Computed values

rhombohedral Ca1 Cl6 Li2 Mg1 in R3
functional: PET-MAD-S 1.6+D3(BJ) (machine-learned potential)
bulk modulus: 35 GPa

tetragonal Al1 Ca1 Ir2 Ta1 in I-4m2
functional: HSE06
elastic constant C33: 235.0 GPa
elastic constant C44: 31.29 GPa
Poisson's ratio (Hill average): 0.372
longitudinal speed of sound in a polycrystal: 4.294 km/s
transverse speed of sound in a polycrystal: 1.940 km/s
elastic Debye temperature: 243.3 K

orthorhombic Cu2 Ta1 in Fmmm
functional: r²SCAN
formation energy: 0.11 eV/atom

NiPd5Ag2 in P2/m
functional: PBEsol
remark: without LO-TO splitting
highest zone-center phonon frequency: 242 cm-1

TaNbMo8 in Cmmm, +1% biaxial strain in the (001) plane
functional: LDA
remark: doubtful
density of states within about 0.2 eV of the Fermi level: 0.514 states/eV per atom

trigonal Cd2 Mg1 O6 Zn3 in P3m1
functional: PBEsol
remark: without LO-TO splitting
highest zone-center phonon frequency: 579 cm-1

MgAg2SnS4 in P-42m
functional: SOGGA
volume: 22.9 Å³/atom

orthorhombic Mo1 Ru2 in Cmcm
functional: r²SCAN
calculated band gap: 0.00 eV